Calculated properties

| Crystal | Symmetry | Case | experiment | Theory | Remark | Result |
|---|---|---|---|---|---|---|
| Ru-Pt-Ni-Ga compound RuPt₂Ni₂Ga₅ | P4mm | - | - | PET-OMat-S (machine-learned potential) | - | G_Hill 39.34 GPa; Hill-averaged Young's modulus 109.1 GPa; elastic stiffness coefficient c11 184.9 GPa; elastic stiffness coefficient c12 138.8 GPa; elastic stiffness coefficient c13 144.3 GPa; elastic stiffness coefficient c33 222.9 GPa |
| Mo-Sn-Ga compound Mo₆SnGa | P4/mmm | - | - | PET-MAD-S 1.6 (machine-learned potential) | - | G_Hill 60.26 GPa; Hill-averaged Young's modulus 164.1 GPa; elastic stiffness coefficient c11 288.1 GPa; elastic stiffness coefficient c12 143.9 GPa; elastic stiffness coefficient c13 161.0 GPa; elastic stiffness coefficient c33 273.6 GPa |
| cesium cadmium aluminum phosphide CsCdAlP₂ | C2/m | - | - | PET-MAD-S 1.6 (machine-learned potential) | - | G_Hill 12.91 GPa; Hill-averaged Young's modulus 34.04 GPa; Poisson's ratio (Voigt–Reuss–Hill average) 0.318; polycrystalline longitudinal sound velocity 3.507 km s⁻¹; polycrystalline transverse sound velocity 1.811 km s⁻¹; Debye temperature Θ_D from the average sound velocity 198.3 K |
| MgHg₅S₂Te₄ | P3m1 | - | - | PET-OMat-S (machine-learned potential) | - | G_Hill 12.99 GPa; Hill-averaged Young's modulus 34.81 GPa; elastic stiffness coefficient c11 57.47 GPa; elastic stiffness coefficient c12 26.79 GPa; elastic stiffness coefficient c13 23.45 GPa; elastic stiffness coefficient c33 63.82 GPa |
| Ir7Cd | Fm-3m | - | - | SevenNet-0 (machine-learned potential) | - | G_Hill 71.11 GPa; Hill-averaged Young's modulus 197.7 GPa; elastic stiffness coefficient c11 351.9 GPa; elastic stiffness coefficient c12 274.0 GPa; elastic stiffness coefficient c44 106.3 GPa; Poisson's ratio (Voigt–Reuss–Hill average) 0.390 |
| Fe-Co-Pt compound FeCoPt | Pnma | - | - | PET-OMat-S (machine-learned potential) | - | G_Hill 104.8 GPa; Hill-averaged Young's modulus 268.8 GPa; Poisson's ratio (Voigt–Reuss–Hill average) 0.282; polycrystalline longitudinal sound velocity 4.930 km s⁻¹; polycrystalline transverse sound velocity 2.717 km s⁻¹; Debye temperature Θ_D from the average sound velocity 392.9 K |
| Li-V-Pt-Hg compound LiVPtHg | F4̄3m | lattice parameters set to LiVPtZn values | - | DFT-LDA | - | G_Hill 52.75 GPa; Hill-averaged Young's modulus 149.2 GPa; elastic stiffness coefficient c11 312.9 GPa; elastic stiffness coefficient c12 280.8 GPa; elastic stiffness coefficient c44 110.2 GPa |
| Zr₂Ti₂Si₃GeTe₄ | Pm | - | - | PET-MAD-S 1.6 (machine-learned potential) | doubtful: it relaxed to a cell whose proportions differ from the given one's by over 8% | G_Hill 30.15 GPa; Hill-averaged Young's modulus 71.52 GPa; highest phonon frequency at q = 0 for the cell used in the calculation 345.2 1/cm; ΔE vs. Fmm2 order 4.078 meV atom⁻¹; Poisson's ratio (Voigt–Reuss–Hill average) 0.186; polycrystalline longitudinal sound velocity 3.629 km s⁻¹ |
| BaGeS₂O₈ | R3̄m | - | - | MACE-MPA-0 (machine-learned potential) | - | G_Hill 15.90 GPa; Hill-averaged Young's modulus 43.46 GPa; elastic stiffness coefficient c11 76.05 GPa; elastic stiffness coefficient c12 31.29 GPa; elastic stiffness coefficient c13 39.14 GPa; elastic stiffness coefficient c33 139.7 GPa |
| GeSe2 | P41212 | - | GeSe2 (amorphous): shear modulus = 10 GPa, Young's modulus = 27.5 GPa | r²SCAN+rVV10 | - | G_Hill 15.53 GPa; Hill-averaged Young's modulus 38.63 GPa; elastic stiffness coefficient c11 60.93 GPa; elastic stiffness coefficient c12 2.24 GPa; elastic stiffness coefficient c13 19.39 GPa |
| ordered In₀.₅Ga₀.₅S | P3m1 | - | - | MACE-MPA-0+D3(BJ) (machine-learned potential) | - | G_Hill 19.42 GPa; Hill-averaged Young's modulus 47.81 GPa; elastic stiffness coefficient c11 80.33 GPa; elastic stiffness coefficient c12 26.76 GPa; elastic stiffness coefficient c13 0.88 GPa; elastic stiffness coefficient c33 58.70 GPa |
| Zr-Mo-Au compound Zr₂MoAu | P4/mmm | - | - | MACE-MPA-0 (machine-learned potential) | - | G_Hill 46.84 GPa; Hill-averaged Young's modulus 125.2 GPa; elastic stiffness coefficient c11 216.7 GPa; elastic stiffness coefficient c12 97.86 GPa; elastic stiffness coefficient c13 95.30 GPa; elastic stiffness coefficient c33 156.2 GPa |
| BaFeSb₂O₆ | R3 | - | - | DFT (PBEsol) | - | G_Hill 13.71 GPa; Hill-averaged Young's modulus 37.68 GPa; elastic stiffness coefficient c11 107.3 GPa; elastic stiffness coefficient c12 85.88 GPa; elastic stiffness coefficient c13 37.14 GPa; elastic stiffness coefficient c33 36.36 GPa |
| Cs2CeCl6 | Fm-3m | - | - | PET-OMat-S+D3(BJ) (machine-learned potential) | - | G_Hill 3.80 GPa; Hill-averaged Young's modulus 10.22 GPa; elastic stiffness coefficient c11 14.19 GPa; elastic stiffness coefficient c12 9.36 GPa; elastic stiffness coefficient c44 5.15 GPa; Poisson's ratio (Voigt–Reuss–Hill average) 0.345 |
| palladium lead arsenide Pd₅PbAs | P4/mmm | - | - | PET-MAD-S 1.6 (machine-learned potential) | - | G_Hill 42.93 GPa; Hill-averaged Young's modulus 115.8 GPa; elastic stiffness coefficient c11 173.6 GPa; elastic stiffness coefficient c12 115.9 GPa; elastic stiffness coefficient c13 96.44 GPa; elastic stiffness coefficient c33 181.7 GPa |
| PdCuSbSeS | Cmc2₁ | - | - | SevenNet-0 (machine-learned potential) | - | G_Hill 10.10 GPa; Hill-averaged Young's modulus 28.82 GPa; Poisson's ratio (Voigt–Reuss–Hill average) 0.427; polycrystalline longitudinal sound velocity 3.488 km s⁻¹; polycrystalline transverse sound velocity 1.248 km s⁻¹; Debye temperature Θ_D from the average sound velocity 153.9 K |
| Mo-Mn compound Mo₃Mn₅ | P4/mmm | - | - | PET-OMat-S (machine-learned potential) | - | G_Hill 58.86 GPa; Hill-averaged Young's modulus 158.0 GPa; elastic stiffness coefficient c11 222.5 GPa; elastic stiffness coefficient c12 145.1 GPa; elastic stiffness coefficient c13 126.5 GPa; elastic stiffness coefficient c33 261.2 GPa |
| Hg₄S₂SeTe | I4̄2m | - | - | Stillinger-Weber (force field) | - | G_Hill 19.58 GPa; Hill-averaged Young's modulus 52.63 GPa; elastic stiffness coefficient c11 76.08 GPa; elastic stiffness coefficient c12 46.57 GPa; elastic stiffness coefficient c13 46.61 GPa; elastic stiffness coefficient c33 75.21 GPa |
| cesium silver cadmium fluoride CsAg₂CdF₅ | Immm | - | - | PET-MAD-S 1.6 (machine-learned potential) | - | G_Hill 13.20 GPa; Hill-averaged Young's modulus 36.78 GPa; Poisson's ratio (Voigt–Reuss–Hill average) 0.393; polycrystalline longitudinal sound velocity 3.573 km s⁻¹; polycrystalline transverse sound velocity 1.498 km s⁻¹; Debye temperature Θ_D from the average sound velocity 194.5 K |
| MnCoNiAu6 | Cm | - | - | SevenNet-0 (machine-learned potential) | - | G_Hill 21.94 GPa; Hill-averaged Young's modulus 62.23 GPa; Poisson's ratio (Voigt–Reuss–Hill average) 0.418; polycrystalline longitudinal sound velocity 3.202 km s⁻¹; polycrystalline transverse sound velocity 1.199 km s⁻¹; Debye temperature Θ_D from the average sound velocity 159.5 K |
| HfPd2In | P4/mmm | - | - | PET-OMat-S (machine-learned potential) | - | G_Hill 28.29 GPa; Hill-averaged Young's modulus 79.21 GPa; elastic stiffness coefficient c11 207.7 GPa; elastic stiffness coefficient c12 79.61 GPa; elastic stiffness coefficient c13 101.7 GPa; elastic stiffness coefficient c33 209.2 GPa |
| ZrHfGaC | P3m1 | - | - | MACE-MPA-0 (machine-learned potential) | - | G_Hill 75.26 GPa; Hill-averaged Young's modulus 187.0 GPa; elastic stiffness coefficient c11 245.3 GPa; elastic stiffness coefficient c12 90.46 GPa; elastic stiffness coefficient c13 67.50 GPa; elastic stiffness coefficient c33 170.9 GPa |
| Au-Ag compound AuAg | P2₁/m | - | - | MACE-MPA-0 (machine-learned potential) | - | G_Hill 27.59 GPa; Hill-averaged Young's modulus 75.81 GPa; Poisson's ratio (Voigt–Reuss–Hill average) 0.374; polycrystalline longitudinal sound velocity 3.123 km s⁻¹; polycrystalline transverse sound velocity 1.401 km s⁻¹; Debye temperature Θ_D from the average sound velocity 179.5 K |
| RbCd4P2Sb | R-3m | - | - | PET-OMat-S (machine-learned potential) | - | G_Hill 16.79 GPa; Hill-averaged Young's modulus 43.05 GPa; elastic stiffness coefficient c11 70.09 GPa; elastic stiffness coefficient c12 26.31 GPa; elastic stiffness coefficient c13 18.49 GPa; elastic stiffness coefficient c33 41.99 GPa |
| Te₂SbAsCl₂ | Cm | lattice parameters set to Te₂BiAsCl₂ values | - | PET-MAD-S 1.6+D3(BJ) (machine-learned potential) | - | G_Hill 11.09 GPa; Hill-averaged Young's modulus 26.27 GPa; Poisson's ratio (Voigt–Reuss–Hill average) 0.184 |
| Mn3Ni | I4/mmm | - | - | PET-OMat-S (machine-learned potential) | - | G_Hill 85.72 GPa; Hill-averaged Young's modulus 210.6 GPa; elastic stiffness coefficient c11 189.8 GPa; elastic stiffness coefficient c12 96.96 GPa; elastic stiffness coefficient c13 101.5 GPa; elastic stiffness coefficient c33 182.2 GPa |
| Sc-Ta-Pd compound ScTaPd₆ | Cmmm | - | - | PET-OMat-S (machine-learned potential) | - | G_Hill 85.99 GPa; Hill-averaged Young's modulus 219.5 GPa; highest phonon frequency at q = 0 for the cell used in the calculation 218.2 1/cm; ΔE vs. P4/mmm order -4.037 meV atom⁻¹; Poisson's ratio (Voigt–Reuss–Hill average) 0.276; polycrystalline longitudinal sound velocity 4.934 km s⁻¹ |
| Cr-Mo-Co compound Cr₂MoCo₅ | Cmmm | - | - | SevenNet-0 (machine-learned potential) | - | G_Hill 50.74 GPa; Hill-averaged Young's modulus 140.0 GPa; Poisson's ratio (Voigt–Reuss–Hill average) 0.379; polycrystalline longitudinal sound velocity 5.404 km s⁻¹; polycrystalline transverse sound velocity 2.383 km s⁻¹; Debye temperature Θ_D from the average sound velocity 354.9 K |
| RbCd₄P₂Bi | R3̄m | - | - | PET-OMat-S (machine-learned potential) | - | G_Hill 15.11 GPa; Hill-averaged Young's modulus 38.87 GPa; elastic stiffness coefficient c11 62.04 GPa; elastic stiffness coefficient c12 25.14 GPa; elastic stiffness coefficient c13 16.38 GPa; elastic stiffness coefficient c33 41.12 GPa |
| yttrium cobalt carbide YCoC | P4₂/mmc | - | - | HSE12s | doubtful | G_Hill 60.61 GPa; Hill-averaged Young's modulus 156.2 GPa; elastic stiffness coefficient c11 297.6 GPa; elastic stiffness coefficient c12 44.55 GPa; elastic stiffness coefficient c13 56.93 GPa; elastic stiffness coefficient c33 206.0 GPa |
| Au-In-Sn compound Au₂InSn₄ | R3̄m | - | - | r2SCAN meta-GGA | - | G_Hill 12.50 GPa; Hill-averaged Young's modulus 35.19 GPa; elastic stiffness coefficient c11 80.28 GPa; elastic stiffness coefficient c12 55.09 GPa; elastic stiffness coefficient c13 57.31 GPa; elastic stiffness coefficient c33 74.30 GPa |
| Al₂B₆N₅P₃ | P3m1 | - | - | SevenNet-0 (machine-learned potential) | - | G_Hill 52.73 GPa; Hill-averaged Young's modulus 146.6 GPa; elastic stiffness coefficient c11 270.1 GPa; elastic stiffness coefficient c12 218.6 GPa; elastic stiffness coefficient c13 148.9 GPa; elastic stiffness coefficient c33 434.0 GPa |